DFT results

- AsCuS2 in No. 156: GGA-PBEsol bulk modulus 90 GPa
- rhenium molybdenum oxide (Re2MoO9) in No. 65: GGA-PBE volume 15.1 Å³ per atom
- cadmium chloride (CdCl2) in No. 225: HSE06@PBE calculated band gap 2.80 eV [experimental value: CdCl2 (phase not stated): band gap 6.7 eV (35 K, approximate, onset of interband transition above exciton peak, reflectance)]
- RuNiGe2 in Pmn21: r²SCAN longest distance from Ni to its first shell of neighbours 2.581 Å